Simulation summary

According to r2SCAN+D3(BJ)-ATM, orthorhombic Ba2 O4 Pd1 (space group Cmmm) has an enthalpy of formation of -1.83 eV atom⁻¹.

According to LDA, cubic Nb6 Pd1 Pt1 (space group Pm-3) has an enthalpy of formation of -0.30 eV atom⁻¹.

According to r2SCAN, rhombohedral Hg1 Mn3 S2 Se2 (space group R3m) (remark: not the ground state) has an enthalpy of formation of -0.77 eV atom⁻¹.

At the PBEsol level, rhombohedral Ba1 Cu1 Sn1 Zn1 (space group R3m) shows an enthalpy of formation of -0.26 eV atom⁻¹.

According to PBEsol, monoclinic titanium(III) sulfide (space group C2/m) has an enthalpy of formation of -1.52 eV atom⁻¹.

At the LDA level, trigonal F6 Ga1 Pb1 Tl1 (space group P3) (remark: doubtful: it relaxed to a cell whose proportions differ from the given one's by over 8%) shows an enthalpy of formation of -2.50 eV atom⁻¹.

At the optPBE-vdW level, trigonal C2 N4 Ti3 V3 (space group P3m1) shows an enthalpy of formation of -1.26 eV atom⁻¹.

At the r2SCAN level, monoclinic Al1 K1 Se2 (space group C2) shows an enthalpy of formation of -1.30 eV atom⁻¹.

At the LAK level, tetragonal Ca1 Cu1 Ge2 Pt1 (space group I-4m2) shows an enthalpy of formation of -0.54 eV atom⁻¹.

At the PBEsol level, monoclinic H2 Na2 S1 Se1 (space group Pm) shows an enthalpy of formation of -0.64 eV atom⁻¹.

According to r2SCAN+SOC, monoclinic As1 Pb1 Sb1 Zn1 (space group Cc) (remark: doubtful: it includes the strain energy of another functional's geometry) has an enthalpy of formation of -0.06 eV atom⁻¹.

At the PET-MAD-S 1.6+D3(BJ) (machine-learned potential) level, monoclinic magnesium tetraphosphide (space group P21/c) shows an enthalpy of formation of -0.39 eV atom⁻¹.

According to r2SCAN, PbIrF6 (space group R-3) has an enthalpy of formation of -2.02 eV atom⁻¹.

According to LDA, tetragonal Cd2 Mg1 S1 Te2 (space group I-4m2) has an enthalpy of formation of -0.60 eV atom⁻¹.

At the PET-MAD-S 1.6 (machine-learned potential) level, tetragonal ordered MgSe0.5Te0.5 (space group P4/mmm) shows an enthalpy of formation of -1.18 eV atom⁻¹.

According to vdW-DF-C09, HfWO4 (space group I41md) (remark: doubtful: it includes the strain energy of another functional's geometry) has an enthalpy of formation of -2.89 eV atom⁻¹.

According to LAK, cubic GeTe (space group Fm-3m) has an enthalpy of formation of 0.11 eV atom⁻¹. Experimentally, GeTe (R3m) has a formation enthalpy of -32.64 kJ/mol (298 K).

According to HSE06, orthorhombic ordered Cs0.5Rb1.5Te0.25Se0.75 (space group Fmm2) has an enthalpy of formation of -1.14 eV atom⁻¹.

According to MS-B86bl, tetragonal C3 Nb1 Si2 (space group I-4m2) has an enthalpy of formation of 0.11 eV atom⁻¹.

According to HSE06, TaAu2 (space group P6/mmm) has an enthalpy of formation of -0.05 eV atom⁻¹.

According to HSE06, tetragonal Ag2 Pd1 Y3 (space group P4/mmm) (remark: doubtful: it includes the strain energy of another functional's geometry) has an enthalpy of formation of -0.56 eV atom⁻¹.

According to TM, tetragonal ordered Cd0.25Zn0.75O (space group P-4m2) has an enthalpy of formation of -1.30 eV atom⁻¹.

According to mBEEF, tetragonal In1 Ni1 Si2 Y1 (space group I-4m2) has an enthalpy of formation of -0.34 eV atom⁻¹.

According to PBEsol, triclinic ordered PTeSe0.5S0.5 (space group P-1) has an enthalpy of formation of 0.01 eV atom⁻¹.

At the HSE06 level, cubic In1 Ni1 Pd1 Ti1 (space group F-43m) shows an enthalpy of formation of -0.52 eV atom⁻¹.

At the rev-vdW-DF2 level, tetragonal Al4 Sc1 Ta2 (space group I4/mmm) shows an enthalpy of formation of -0.34 eV atom⁻¹.

According to r2SCAN, orthorhombic ordered Cs0.5Li0.5I (space group Immm) has an enthalpy of formation of -1.71 eV atom⁻¹.

According to MACE-MPA-0 (machine-learned potential), monoclinic Cl2 Cs1 I1 Li2 (space group P21/m) has an enthalpy of formation of -1.79 eV atom⁻¹.

According to PBEsol, hexagonal Ga1 Pd1 Sc1 (space group P-6m2) has an enthalpy of formation of -0.84 eV atom⁻¹.

According to MS0, orthorhombic Cu1 La1 S2 (space group Pmma) has an enthalpy of formation of -1.43 eV atom⁻¹.

At the PBEsol level, tetragonal Mn1 O6 Sn1 Sr2 (space group I4/m) shows an enthalpy of formation of -2.32 eV atom⁻¹.

At the BLYP level, HgCd3S2Se2 (space group Pmm2) (remark: doubtful: it includes the strain energy of another functional's geometry) shows an enthalpy of formation of -0.49 eV atom⁻¹.